r2SCAN+rVV10 gives Si substituting for Se in free-standing monolayer 1T-HfSe₂ (remark: such values missed their lab check) a transition level above valence band (+2/+1) of 0.33 eV, a transition level below conduction band (+2/+1) of 0.62 eV, a transition level relative to the vacuum level (+2/+1) of -5.57 eV, a transition level above valence band (+1/0) of 0.52 eV, a transition level below conduction band (+1/0) of 0.43 eV and a transition level relative to the vacuum level (+1/0) of -5.38 eV.

r²SCAN predicts that P on Si's site next to a vacancy of Si in 4H-SiC in P63mc (4H polytype, charge -3, Cs symmetry, local vibrational mode: the 2nd highest of 3 found about its light atoms, mostly of atoms other than the defect's P, in a phonon gap) (remark: the defect has a further local mode, which wasn't calculated) has a share of the mode's kinetic energy (on a C 1.85 Å from the defect's P) of 0.45, a share of the mode's kinetic energy (on a nearby C) of 0.15, a share of the mode's kinetic energy (on a C 1.84 Å from the defect's P) of 0.07 and a share of the mode's kinetic energy (on the defect's P) of 0.06.

LAK on r2SCAN geometries gives a Ga atom (bonded to 4 O; 3.13 Å from the defect) at an O vacancy (charge +2; the missing O was bonded to 1 In and 1 Ga; nearest metals In at 2.3 Å, Zn at 2.9 Å, Ga at 3.1 Å, In at 3.2 Å and In at 3.3 Å) in a-InGaZnO₄ (cooling rate 3 K/ps) (remark: such values missed their lab check; a learned potential made the glass; includes a lasting rearrangement of the glass) a quadrupole coupling C_Q of ⁷¹Ga of 21.7 MHz.

rev-vdW-DF2 gives a vdW heterobilayer (top layer CdCl₂, bottom layer GaSe, parallel orientation, AbbA CaB stacking) (stacking written from the bottom layer up, anion sites capitalized, lattice mismatch fully accommodated by strain) (remark: not checked against measurements) a calculated band gap of 1.56 eV.

HISS + transition-state theory with a kT/h prefactor gives a dangling bond on an N atom bonded to three Al, near the Al₂O₃–Al₀.₂₅Ga₀.₇₅N(0001) interface (1.1 Å into the Al0.25Ga0.75N from interface 2, the N face, (000-1), of Al0.25Ga0.75N against Al2O3, total charge 0, reaction: N-H → bare N + H on a nearby anion) (remark: one path at one site in one model; not checked against measurements) a log10 of the zero-point-corrected forward rate per second (at 125 °C) of -7.8, a log10 of the zero-point-corrected forward rate per second (at 400 °C) of 0.9, a log10 of the zero-point-corrected reverse rate per second (at 125 °C) of 8.5 and a log10 of the zero-point-corrected reverse rate per second (at 400 °C) of 10.5.

r2SCAN on r2SCAN+rVV10 geometries predicts that an N atom (in C2H6NSb; bonded to 2 C and Sb) of the adsorbed product of the step O-H* + O-Sb(NMe2)2* → (O)2Sb(NMe2)* + HNMe2 (earlier: Sb(NMe2)3 binds at O-H and loses NMe2 as HNMe2) on amorphous SiO2 with 4.1 OH per nm² (coverage 0.69 per nm²) (remark: one small patch, and a learned potential made the glass; the surface is metastable, as it has a lower form; the product may have lower forms) has a Bader charge of N (ground state) of -1.32 e.

rev-vdW-DF2 predicts that H2O2 adsorbed on bare Al(111) (coverage 0.91 per nm², reacted: split into OH2 (on Al) and O (on Al), 1 O-O and 1 O-H bonds opened and 1 O-H bond formed) has a shortest bond from adsorbate O to surface Al of 1.86 Å.

TASK on r2SCAN geometries predicts that Cl_O-doped MgZnO₂ (Pmc21) at 3.12% site fraction, 1.3×10²¹ Cl/cm³ (ordered alloy, periodic array of neutral dopants, site beside 2 Mg and 2 Zn, at the undoped r2SCAN lattice, site symmetry m, no spin-orbit coupling) (remark: not checked against measurements; another form is close in energy, and other methods may prefer it) has a band velocity relative to the undoped band's (corrected for the array's band folding, at the Fermi surface) of 0.99, a spectral weight kept by the unfolded band (at the Fermi surface) of 97 %, a share of the band on Cl (at the Fermi surface) of 1.6 % and a share of the band on the replaced atom before doping (at the Fermi surface) of 2.1 %.

HSE gives Al on Hf's site next to interstitial H in HfO2 in Pca21 (charge +1, spin 1/2, about C1 symmetry, nucleus: Hf with 7 O at 2.08 to 2.28 Å, 3.46 Å from the atom with the most spin) (remark: a lower, rearranged state exists; the electron may be partly the host's own) a net spin on the atom (in its Voronoi cell) of -0.003 electrons and a net d spin on the atom (in its PAW sphere) of -0.003 electrons.

HSE06-D3(BJ)//r2SCAN+rVV10 gives the etch step (*N)2SiCl2 + HF(g) → (*N)SiCl2F + *NH (HF breaking the Si-N back bond; once the site has reacted with 1 HCl; the site also has a dative bond to *NH2) on β-Si₃N₄(0001) with a mixed termination of 6.0 NH and 6.0 Cl per nm² (1.50 nm² surface cell) (remark: includes the relief of any strain from the step before; one edge is a state of the slab's back; other bonds change too) a calculated gap of the thin slab with its surface states (with the products adsorbed) of 5.01 eV.

HSE predicts that zinc-site tin in MgZnSe₂ in P-4m2, #115 (atomically ordered alloy) has an emission width at 300 K (electron capture at charge +2) of 0.42 eV.

RPBE predicts that a single Pt adatom on the Os(0001) surface (remark: the same calculation in r2SCAN+rVV10 missed its lab check on metal adatoms) has an adsorption energy from the free atom (negative if bound) of -4.922 eV.

PBE0-D3(BJ) on r2SCAN+rVV10 geometries gives the reaction Ti-O + H2 → Ti-H + H-O of one molecule with one Ti-O bond in non-crystalline SrTiO₃ (at one 1.8 Å bond picked as typical, with the attacked Ti bonded to 4 O, and the leaving O to 1 Ti and 4 Sr at angles of 83°, 86°, 106° and 120° to the bond) (remark: barely checked against measurements; a learned potential made the glass; other bonds change too; probably about 0.2 eV too low, to judge by coupled cluster on molecules; the search is unsure in glasses with a metal; reducing the cations instead may be far more favourable; the attacked bond doesn't fully break) a transition-state energy (relative to the free gas and the empty glass) of 1.72 eV and an activation barrier (from the molecule's lowest state beside the bond) of 1.89 eV.

RPBE//rev-vdW-DF2 predicts that the reaction MoCp2* → Mo(cyclo[CCHCHCHCH])(Cp)* + H* on Mo/Si-terminated tetragonal MoSi2(110) (remark: this method puts whole depositions too far uphill; an adsorbate's ring lies on the surface, and has nearly left its metal) has a reaction energy (each species adsorbed separately) of -0.03 eV.

HSE06 ΔSCF on r2SCAN geometries predicts that gallium-site scandium next to gallium-site calcium in wurtzite GaN in P6₃mc, #186 (charge -1, atom: N with 2 Ga at 1.89 Å, 1 Sc at 2.00 Å and 1 Ca at 2.23 Å, 2.0 Å from the defect) (remark: such values missed their lab check) has a core-level N 1s binding-energy shift (relative to the perfect crystal) of -1.59 eV.

r²SCAN predicts that zinc-site sodium next to zinc-site copper in zincite (ZnO) (minimum-energy configuration at every charge state) (remark: not checked against measurements) has a lowest principal value of the elastic dipole (positive if it expands the crystal) (charge -1, Fermi level at the valence band top) of 1.6 eV, a middle principal value of the elastic dipole (positive if it expands the crystal) (charge -1, Fermi level at the valence band top) of 3.9 eV and a highest principal value of the elastic dipole (positive if it expands the crystal) (charge -1, Fermi level at the valence band top) of 4.2 eV.

HSE06 ΔSCF on r2SCAN geometries gives an O atom (of a hydroxyl; neighbours Zn at 2.01 Å (which has 4 O), Zn at 2.08 Å (4 O), Zn at 2.14 Å (5 O); H at 0.974 Å; 0.97 Å from the defect) at interstitial H (charge +1; as a hydroxyl; nearest metals Zn at 2.5 Å, Zn at 2.5 Å, Zn at 2.5 Å, Zn at 2.6 Å and Zn at 2.8 Å) in a-In–Ga–Zn–O with cation ratio In:Ga:Zn = 5:1:6 (remark: a learned potential made the glass; includes a lasting rearrangement of the glass; without the cell's charged background, about 0.2 eV higher per unit of positive charge) a core-level O 1s binding-energy shift (relative to its element's mean in the defect-free film) of 1.89 eV.

rev-vdW-DF2 predicts that the band of the N-C stretch of CH2 bonded to C and N (mixed with the N-C stretch of CH3 bonded to N; the higher in wavenumber of 2 such; 3 modes per cell) at the reacting site after the step Si-H* + Hf(NEtMe)4 → Si-Hf(NEtMe)3* + HNEtMe on Si(100)-(2×1), with one H on each dimer atom (1.2 nm² cell) (remark: not checked against measurements; the product may have lower forms) has an infrared intensity (per cell, field normal to the surface) of 17 km/mol.

LAK on r2SCAN geometries predicts that Ge (Fd-3m) doped with 0.781 at.% substitutional Zn (3.4×10²⁰ cm⁻³) (periodically doped with neutral impurities, r2SCAN cell parameters from before doping, excluding SOC, CB edge read at the L point) (remark: not checked against measurements) has an energy of the conduction valley at Γ relative to the band edge (undoped host) of 0.032 eV, a change on doping in the energy of the conduction valley at Γ relative to the band edge of 0.000 eV, an energy of the conduction valley at 0.81 of the way from Γ to X relative to the band edge (undoped host) of 0.301 eV and a change on doping in the energy of the conduction valley at 0.81 of the way from Γ to X relative to the band edge of 0.000 eV.

r²SCAN predicts that polar orthorhombic (Pca21) HfO₂ with Sc on 6.25% of the cation sites and P on 6.25% of the cation sites (fully relaxed, single Hf₂₈Sc₂P₂O₆₄ SQS) has a mean static permittivity (at fixed strain) of 24.8, a static permittivity along the long axis a (at fixed strain) of 19.7, a static permittivity along b (at fixed strain) of 26.1 and a static permittivity along the polar axis c (at fixed strain) of 28.7.

GGA-PBEsol gives Mn diffusion in fcc Cu along the Σ3 (112) symmetric tilt grain boundary with tilt axis [1-10] (remark: the same calculation in r2SCAN missed its lab check) an energy of the substitutional Mn above the most stable state of Mn there of 0.00 eV, an energy of the pair of substitutional Mn and a vacancy on Cu sites above the most stable state of Mn there of 0.86 eV and an energy of the Mn interstitial or interstitialcy above the most stable state of Mn there of 1.29 eV.

ωB97M-V//ωB97X-D3(BJ) predicts that the gas-phase protolysis TaBr5 + (CH3)3CNH2 → Ta((CH3)3CNH)Br4 + HBr (remark: this method missed its lab check on activation energies) has an activation enthalpy at 298 K (from separated reactants, singlet path) of 29.2 kJ/mol.

HISS gives an O vacancy near the interface of amorphous SiO₂ on monolayer MoS₂ (3.5 Å from interface 2 on the amorphous SiO₂ side, site bound to 2 Si, Fermi energy at the valence band edge of the MoS₂ monolayer, chemical potential from molecular O₂) (remark: one site in one model; not checked against measurements) a formation energy (charge 0) of 6.25 eV.

rev-vdW-DF2 gives the reaction Ru(cymene)(tmm)* → Ru(cyclo[C(CH(CH3)2)CHCHC(CH2)CHCH])(tmm)* + H* on Ru(0001) precovered with 7.5 O per nm² (1.59 nm² cell, cymene: p-cymene, tmm: trimethylenemethane) (remark: the barrier may be too high, as the path starts above the reactants' lowest state) a C-H distance in the transition state (breaking bond) of 1.47 Å, a magnitude of the transition state's imaginary frequency (rigid slab) of 868 cm-1, a net Bader charge on the adsorbate in the transition state of 0.16 e and a zero-point correction to the forward barrier of -0.14 eV.